Computed values

MnNi3Te4 (space group P-43m, #215) by DFT (PBEsol) (remark: not the ground state; doubtful: the run may have ended in a false, metastable or unconverged electronic or spin state) → formation enthalpy -0.13 eV per atom
NaLi2AgIn2Ga2S8 (space group C2) by r2SCAN meta-GGA → formation enthalpy -1.00 eV per atom
Cu3AgPb2Te6 (space group P1, #1) by r2SCAN meta-GGA → formation enthalpy -0.14 eV per atom
Ba4Mg4Si3Ge (space group Pm) by r2SCAN meta-GGA → formation enthalpy -0.46 eV per atom
ScNi2Sb (space group P63/mmc) by SevenNet-l3i5 (machine-learned potential) → formation enthalpy -0.61 eV per atom
TiRh2 (space group Cmmm) by HSE06 hybrid DFT (remark: doubtful: it includes the strain energy of another functional's geometry) → formation enthalpy -0.89 eV per atom
InAl4AsPSb3 (space group Cm, #8) by r2SCAN meta-GGA → formation enthalpy -0.36 eV per atom
NaLiMgZrSe4 (space group P2/m, #10) by MACE-MPA-0 (machine-learned potential) → formation enthalpy -1.28 eV per atom
CsS3 (space group P-1, #2) by DFT-LDA (remark: doubtful: it includes the strain energy of another functional's geometry) → formation enthalpy -0.67 eV per atom
Ti8Mo4Ni3Rh (space group Pm-3m, #221) by MS-PBEl (remark: doubtful: it includes the strain energy of another functional's geometry) → formation enthalpy -0.36 eV per atom
Na4NiPtSe4 (space group Cm) by DFT (PBEsol) → formation enthalpy -0.75 eV per atom
pyrite-type lead dioxide by DFT (PBEsol) → formation enthalpy -0.85 eV per atom; vs measured: PbO2 (plattnerite, P42/mnm): formation enthalpy -277.4 kJ/mol, or -0.9584 eV/atom (298.15 K)
BaSrRh6Zn4 (space group P6/mmm) by DFT (PBEsol) → formation enthalpy -0.28 eV per atom
Cd2Mg3HgZn2S8 (space group C2) by r2SCAN meta-GGA → formation enthalpy -1.08 eV per atom
Zn5HgSe6 (space group P1, #1) by rev-vdW-DF2 → formation enthalpy -0.46 eV per atom
SrAl2As2 (space group P63/mmc, #194) by DFT-LDA (remark: doubtful: it includes the strain energy of another functional's geometry) → formation enthalpy -0.69 eV per atom
W7Ni6 (space group R-3m, #166) by HSE06 hybrid DFT (remark: doubtful: it includes the strain energy of another functional's geometry) → formation enthalpy 0.16 eV per atom
CaSb2F12 (space group C2) by DFT-LDA (remark: doubtful: it includes the strain energy of another functional's geometry) → formation enthalpy -2.59 eV per atom
Fr4Na3LiTe4 (space group I-42m) by HSE06 hybrid DFT → formation enthalpy -1.10 eV per atom
CdAlSbS (space group R3m) by HSE06 hybrid DFT → formation enthalpy -0.58 eV per atom
Pb4CdS3Se2 (space group R3m) by DFT (PBEsol) → formation enthalpy -0.54 eV per atom
YTaN2O (space group Pmc21, #26) by r2SCAN meta-GGA → formation enthalpy -2.21 eV per atom
FeIr3Rh12 (space group P4/mmm, #123) by vdW-DF (remark: doubtful: it includes the strain energy of another functional's geometry) → formation enthalpy 0.03 eV per atom
BaSrZn2O4 (space group Amm2, #38) by DFT (PBEsol) → formation enthalpy -2.12 eV per atom